Simulation summary

With r2SCAN, we obtain for EuLiN (space group P4<sub>2</sub>/mmc) a highest magnetic moment on any atom of 6.57 μB, a saturation magnetization of 1.65 T, a Fermi-level spin polarization magnitude of 94 % and a magnetic energy difference ΔE = E<sub>other</sub> − E<sub>FM</sub> (lowest-energy other order) of 37 meV per magnetic atom.

Calculations on Y<sub>7</sub>GeW<sub>8</sub>O<sub>32</sub> (space group P1) with r2SCAN+U yield a highest magnetic moment on any atom of 0.82 μB, a saturation magnetization of 0.00 T and a magnetic energy difference ΔE = E<sub>other</sub> − E<sub>FM</sub> (lowest-energy other order) of -6.5 meV per magnetic atom.

Calculations on Pt<sub>3</sub>Ho<sub>7</sub> (space group P6<sub>3</sub>mc) with r2SCAN (remark: 4f moments left out) yield a highest magnetic moment on any atom of 0.18 μB, a saturation magnetization of 0.10 T and a Fermi-level spin polarization magnitude of 23 %.

With r2SCAN+rVV10, we obtain for CsBa6Ru5O18 (space group P-3m1) (remark: the magnetic order is undecided) a highest magnetic moment on any atom of 1.31 μB, a saturation magnetization of 0.00 T, a Fermi-level spin polarization magnitude of 0.00 % and a magnetic energy difference ΔE = E<sub>other</sub> − E<sub>FM</sub> (lowest-energy other order) of -24.7 meV per magnetic atom.